PBEsol on HSE06 geometries predicts that Hg incorporated on the Mg sublattice (Hg_Mg) in rock-salt MgO (charge +1, spin 1/2, about D4h symmetry, nucleus: Mg with 6 O at 2.05 to 2.10 Å, 4.26 Å from the atom with the most spin, mean of 4 alike) (remark: the isotropic part lacks core polarization) has an A_iso(²⁵Mg) of -1.00 MHz and an anisotropic ²⁵Mg hyperfine coupling constant b (A∥ = a + 2b) of -0.41 MHz.